First-principles data

We ran PBEsol+D3(BJ) on NaClF (space group I4/mmm) (-0.8% biaxial strain in the (110) plane) and found that its electron effective mass is 0.97 m₀.
When ScPS4 (space group P-1) (-2.25% biaxial strain in the (001) plane) is calculated with LDA, the electron effective mass is 0.97 m₀.
When rhombohedral KNbO3 (space group R3m) (-1.5% biaxial strain in the (11-20) plane) is calculated with SCAN+rVV10, the electron effective mass is 0.54 m₀.
When C16H11BrO (space group P2_1/c) (at 3 GPa) is calculated with r²SCAN-L (remark: doubtful), the electron effective mass is 5.68 m₀.
We ran EV93 on Ga4Al3NP6 (space group R3m) and found that its electron effective mass is 0.27 m₀.
When K2HfBr5I (space group I4mm) is calculated with TASK (remark: doubtful), the electron effective mass is 1.37 m₀.
When Ga6PAs5 (space group C2) is calculated with LDA, the electron effective mass is 0.02 m₀.
When KAgZn2F6 (space group P4/mmm) is calculated with HSE06, the electron effective mass is 0.54 m₀.
When moganite (SiO2) (space group C2/c) (+4.5% shear strain between [010] and [001]) is calculated with PBEsol, the electron effective mass is 0.50 m₀. Experimentally, SiO2 (amorphous) has an electron mass of 0.5 m_e (film, tunnelling effective mass, thermally grown thin oxide, Fowler-Nordheim tunnelling).
We ran r2SCAN on KTlCa2Br6 (space group R3) and found that its electron effective mass is 0.74 m₀.
When C10H6F6N2O2 (space group P-1) is calculated with HSE06+D3(BJ) (remark: doubtful), the electron effective mass is 3.09 m₀.
When Bi2OS2 (space group P4/nmm) is calculated with r²SCAN+D3(BJ), the electron effective mass is 0.21 m₀.
When TlAgCdS2 (space group P2/c) is calculated with OFR2, the electron effective mass is 0.42 m₀.
When Ga5Al3Se7S (space group P3m1) (+4.5% shear strain between [11-20] and [0001]) is calculated with r²SCAN+D3(BJ), the electron effective mass is 0.28 m₀.
When MgAl2GeO6 (space group R-3) is calculated with BLYP, the electron effective mass is 0.43 m₀.
We ran r2SCAN on Cs2Ag2ZrSe4 (space group C222) (remark: doubtful) and found that its electron effective mass is 0.62 m₀.
When RbAgC2 (space group P42/mmc) is calculated with PBEsol, the electron effective mass is 0.40 m₀.
We ran HSE06+D3 on Mo2W2S7Te (space group P3m1) and found that its electron effective mass is 0.39 m₀.
When LiNbO2 (space group P63/mmc) (+3% uniaxial strain along [1-100]) is calculated with HSE06, the electron effective mass is 1.16 m₀.
We ran r2SCAN on hexagonal Ge2Bi2Te5 (space group P-3m1) (-2.4% biaxial strain in the (0001) plane, other dimensions held) and found that its electron effective mass is 0.14 m₀.
When Bi2GeO5 (space group Cmc2_1) (-2.4% uniaxial strain along [010]) is calculated with r2SCAN, the electron effective mass is 0.52 m₀.
We ran r2SCAN on GaBr2I (space group P6_3/mmc) (remark: doubtful: it relaxed to a cell whose proportions differ from the given one's by over 8%) and found that its electron effective mass is 0.55 m₀.
When SnSe (space group P2_1/m) (-2% uniaxial strain along [100]) is calculated with vdW-DF-C09, the electron effective mass is 0.21 m₀.
When BaLi2O2 (space group I4_1/amd) is calculated with rSCAN, the electron effective mass is 0.44 m₀.